DFT results

According to r2SCAN meta-GGA, La$_4$NiPd in P4/mcc has an average Bader volume of La of 29.3 Å3, an average Bader volume of Ni of 23.8 Å3 and an average Bader volume of Pd of 28.1 Å3.
At the r2SCAN meta-GGA level, ScRu2Sn in P4/mmm shows a bare intraband plasma frequency ħω_p of 4.91 eV, a lowest bare plasma energy over all polarisations of 4.73 eV, an energy of the lowest plasmon mode of 15.23 eV, a solar absorptance α$_s$ (opaque) of 52 %, a daylight transmittance of a 10 nm film of 29 % and a hyperbolic bandwidth of 0.00 eV.